First-principles data

formula  symmetry  theory  result
FrTaBr6  C2/c, monoclinic  r2SCAN+rVV10  Bader volume averaged over Fr sites 40.8 Å³; Bader volume averaged over Ta sites 12.1 Å³; Bader volume averaged over Br sites 35.6 Å³
Ac2Zn6Si3  P-62m, hexagonal  r2SCAN  DOS(EF) (with SOC) 0.10 per eV per atom